crystal	symmetry	case	theory	remark	result	expt.
MgMnSn2O6	R3	-	SevenNet-l3i5 (machine-learned potential)	-	G$_H$ 57.90 GPa; Young's modulus (Voigt–Reuss–Hill average) 152.5 GPa; elastic stiffness coefficient c$_{11}$ 251.8 GPa; elastic stiffness coefficient c$_{12}$ 123.3 GPa; elastic stiffness coefficient c$_{13}$ 82.58 GPa; elastic stiffness coefficient c$_{33}$ 191.7 GPa	-
AlGaTa2O8	Cm	-	MACE-MPA-0 (machine-learned potential)	-	G$_H$ 68.61 GPa; Young's modulus (Voigt–Reuss–Hill average) 181.1 GPa; Hill-averaged Poisson ratio 0.320; aggregate compressional wave velocity V$_P$ 6.330 km s⁻¹; speed of sound (shear waves, polycrystal) 3.257 km s⁻¹; Debye characteristic temperature from elastic data 467.2 K	-
K2MnBr4	I4/mmm	on the lattice of Rb2MnBr4	r²SCAN	-	G$_H$ 7.99 GPa; Young's modulus (Voigt–Reuss–Hill average) 20.18 GPa; elastic stiffness coefficient c$_{11}$ 31.19 GPa; elastic stiffness coefficient c$_{12}$ 6.29 GPa; elastic stiffness coefficient c$_{13}$ 7.77 GPa; elastic stiffness coefficient c$_{33}$ 22.65 GPa	-
MgSc2CSn	P4/mmm	-	MACE-MPA-0 (machine-learned potential)	-	G$_H$ 68.61 GPa; Young's modulus (Voigt–Reuss–Hill average) 163.7 GPa; elastic stiffness coefficient c$_{11}$ 182.3 GPa; elastic stiffness coefficient c$_{12}$ 47.68 GPa; elastic stiffness coefficient c$_{13}$ 44.92 GPa; elastic stiffness coefficient c$_{33}$ 161.9 GPa	-
Cd$_7$S$_5$SeTe	R3m	-	MACE-MPA-0 (machine-learned potential)	-	G$_H$ 24.29 GPa; Young's modulus (Voigt–Reuss–Hill average) 64.41 GPa; elastic stiffness coefficient c$_{11}$ 91.41 GPa; elastic stiffness coefficient c$_{12}$ 47.79 GPa; elastic stiffness coefficient c$_{13}$ 44.66 GPa; elastic stiffness coefficient c$_{33}$ 96.93 GPa	-
Rh$_2$MgS$_4$	Fd$\bar{3}$m	on the lattice of MnRh2S4	PET-OMat-S (machine-learned potential)	-	G$_H$ 37.90 GPa; Young's modulus (Voigt–Reuss–Hill average) 102.2 GPa; elastic stiffness coefficient c$_{11}$ 147.2 GPa; elastic stiffness coefficient c$_{12}$ 95.19 GPa; elastic stiffness coefficient c$_{44}$ 48.82 GPa; Hill-averaged Poisson ratio 0.349	-
V$_3$WO$_8$	Immm	-	PET-OMat-S (machine-learned potential)	-	G$_H$ 84.29 GPa; Young's modulus (Voigt–Reuss–Hill average) 221.5 GPa; Hill-averaged Poisson ratio 0.314; aggregate compressional wave velocity V$_P$ 7.299 km s⁻¹; speed of sound (shear waves, polycrystal) 3.803 km s⁻¹; Debye characteristic temperature from elastic data 569.1 K	-
RbMgAgTe2	I-4m2	-	PBEsol+D3(BJ)	-	G$_H$ 14.83 GPa; Young's modulus (Voigt–Reuss–Hill average) 38.17 GPa; elastic stiffness coefficient c$_{11}$ 58.73 GPa; elastic stiffness coefficient c$_{12}$ 15.20 GPa; elastic stiffness coefficient c$_{13}$ 17.38 GPa	-
α-Al	-	-	PET-OMat-S (machine-learned potential)	-	G$_H$ 26.71 GPa; Young's modulus (Voigt–Reuss–Hill average) 71.72 GPa; Hill-averaged Poisson ratio 0.343; aggregate compressional wave velocity V$_P$ 6.397 km s⁻¹; speed of sound (shear waves, polycrystal) 3.129 km s⁻¹; Debye characteristic temperature from elastic data 411.6 K	shear modulus = 26 GPa (bulk), Young's modulus = 70 GPa (fcc), Poisson's ratio = 0.35 (fcc), longitudinal speed of sound = 6.32 km/s (at 5 MHz), transverse speed of sound = 3.13 km/s, Debye temperature = 398 K (calorimetric, fitted to heat capacity curve)
Zn$_2$PbNa$_2$S$_4$	C2/m	-	SevenNet-l3i5 (machine-learned potential)	-	G$_H$ 9.90 GPa; Young's modulus (Voigt–Reuss–Hill average) 26.01 GPa; Hill-averaged Poisson ratio 0.314; aggregate compressional wave velocity V$_P$ 3.068 km s⁻¹; speed of sound (shear waves, polycrystal) 1.598 km s⁻¹; Debye characteristic temperature from elastic data 183.6 K	-
ordered Ga$_{0.875}$Al$_{0.125}$Se	P3m1	-	rVV10	-	G$_H$ 17.35 GPa; Young's modulus (Voigt–Reuss–Hill average) 43.91 GPa; elastic stiffness coefficient c$_{11}$ 86.62 GPa; elastic stiffness coefficient c$_{12}$ 24.03 GPa; elastic stiffness coefficient c$_{13}$ 11.74 GPa	-
Re$_2$Nb$_5$	R$\bar{3}$m	-	PET-OMat-S (machine-learned potential)	-	G$_H$ 79.87 GPa; Young's modulus (Voigt–Reuss–Hill average) 214.0 GPa; elastic stiffness coefficient c$_{11}$ 323.1 GPa; elastic stiffness coefficient c$_{12}$ 167.5 GPa; elastic stiffness coefficient c$_{13}$ 175.9 GPa; elastic stiffness coefficient c$_{33}$ 314.7 GPa	-
PbCa3S4	Cmmm	-	PET-OMat-S (machine-learned potential)	-	G$_H$ 35.24 GPa; Young's modulus (Voigt–Reuss–Hill average) 87.02 GPa; Hill-averaged Poisson ratio 0.235; aggregate compressional wave velocity V$_P$ 5.123 km s⁻¹; speed of sound (shear waves, polycrystal) 3.016 km s⁻¹; Debye characteristic temperature from elastic data 343.0 K	-
Br2PPb4Sb	P2/m	-	PET-OMat-S (machine-learned potential)	-	G$_H$ 13.98 GPa; Young's modulus (Voigt–Reuss–Hill average) 36.75 GPa; Hill-averaged Poisson ratio 0.315; aggregate compressional wave velocity V$_P$ 2.669 km s⁻¹; speed of sound (shear waves, polycrystal) 1.388 km s⁻¹; Debye characteristic temperature from elastic data 144.7 K	-
ZnCu$_2$Pt$_6$	Fmmm	on the lattice of Au6Cu2Zn	PET-OMat-S (machine-learned potential)	-	G$_H$ 35.75 GPa; Young's modulus (Voigt–Reuss–Hill average) 97.08 GPa; Hill-averaged Poisson ratio 0.358; aggregate compressional wave velocity V$_P$ 3.223 km s⁻¹; speed of sound (shear waves, polycrystal) 1.517 km s⁻¹; Debye characteristic temperature from elastic data 201.0 K	-
Na3LiB4C4	P-6m2	-	GGA-PBEsol	-	G$_H$ 110.0 GPa; Young's modulus (Voigt–Reuss–Hill average) 262.5 GPa; elastic stiffness coefficient c$_{11}$ 523.2 GPa; elastic stiffness coefficient c$_{12}$ 78.02 GPa; elastic stiffness coefficient c$_{13}$ 2.94 GPa; elastic stiffness coefficient c$_{33}$ 215.5 GPa	-
Lu$_5$SbBi$_4$	I4/m	-	MACE-MPA-0 (machine-learned potential)	-	G$_H$ 30.38 GPa; Young's modulus (Voigt–Reuss–Hill average) 77.26 GPa; elastic stiffness coefficient c$_{11}$ 116.7 GPa; elastic stiffness coefficient c$_{12}$ 32.24 GPa; elastic stiffness coefficient c$_{13}$ 20.11 GPa; elastic stiffness coefficient c$_{33}$ 129.3 GPa	-
Ni$_7$PdPtRu$_3$	Fmmm	-	PET-OMat-S (machine-learned potential)	-	G$_H$ 83.66 GPa; Young's modulus (Voigt–Reuss–Hill average) 221.4 GPa; Hill-averaged Poisson ratio 0.324; aggregate compressional wave velocity V$_P$ 5.319 km s⁻¹; speed of sound (shear waves, polycrystal) 2.717 km s⁻¹; Debye characteristic temperature from elastic data 391.5 K	-
In$_7$AsSb$_6$	I$\bar{4}$m2	-	PET-OMAD-S (machine-learned potential)	-	G$_H$ 20.63 GPa; Young's modulus (Voigt–Reuss–Hill average) 53.61 GPa; elastic stiffness coefficient c$_{11}$ 75.68 GPa; elastic stiffness coefficient c$_{12}$ 20.17 GPa; elastic stiffness coefficient c$_{13}$ 36.53 GPa; elastic stiffness coefficient c$_{33}$ 63.52 GPa	-
Co$_4$FeTa	F$\bar{4}$3m	-	PET-OMat-S (machine-learned potential)	-	G$_H$ 71.83 GPa; Young's modulus (Voigt–Reuss–Hill average) 190.7 GPa; elastic stiffness coefficient c$_{11}$ 263.2 GPa; elastic stiffness coefficient c$_{12}$ 144.3 GPa; elastic stiffness coefficient c$_{44}$ 81.55 GPa; Hill-averaged Poisson ratio 0.327	-
Zn$_3$V	P6$_3$/mmc	-	SevenNet-0 (machine-learned potential)	-	G$_H$ 21.76 GPa; Young's modulus (Voigt–Reuss–Hill average) 60.64 GPa; Hill-averaged Poisson ratio 0.393; aggregate compressional wave velocity V$_P$ 4.143 km s⁻¹; speed of sound (shear waves, polycrystal) 1.738 km s⁻¹; Debye characteristic temperature from elastic data 241.5 K	-
AlInPSb	P3m1	-	SevenNet-0 (machine-learned potential)	-	G$_H$ 18.14 GPa; Young's modulus (Voigt–Reuss–Hill average) 48.56 GPa; elastic stiffness coefficient c$_{11}$ 77.78 GPa; elastic stiffness coefficient c$_{12}$ 39.65 GPa; elastic stiffness coefficient c$_{13}$ 33.16 GPa; elastic stiffness coefficient c$_{33}$ 83.39 GPa	-
ordered HgS$_{0.5}$Te$_{0.5}$	I$\bar{4}$2d	-	GGA-PBEsol	-	G$_H$ 14.57 GPa; Young's modulus (Voigt–Reuss–Hill average) 39.83 GPa; elastic stiffness coefficient c$_{11}$ 60.82 GPa; elastic stiffness coefficient c$_{12}$ 44.10 GPa; elastic stiffness coefficient c$_{13}$ 44.50 GPa; elastic stiffness coefficient c$_{33}$ 60.23 GPa	-
AuCoTi$_6$	I4/mmm	-	SevenNet-l3i5 (machine-learned potential)	doubtful: it relaxed to a cell whose proportions differ from the given one's by over 8%	G$_H$ 23.97 GPa; Young's modulus (Voigt–Reuss–Hill average) 67.54 GPa; elastic stiffness coefficient c$_{11}$ 181.7 GPa; elastic stiffness coefficient c$_{12}$ 90.07 GPa; elastic stiffness coefficient c$_{13}$ 111.9 GPa; elastic stiffness coefficient c$_{33}$ 131.6 GPa	-